DFT results

crystal & symmetry & method & remark & energy of mixing ΔE$_{mix}$ (reference states: TiHf$_{2}$NbSi$_{4}$ and TaHf$_{2}$NbSi$_{4}$, both in space group Pmmm) [meV/atom] \\
\hline
TaTiHf$_{4}$Nb$_{2}$Si$_{8}$ & Cmmm & r2SCAN meta-GGA & doubtful: the cell and its end members may not have kept one structure & -1.219 \\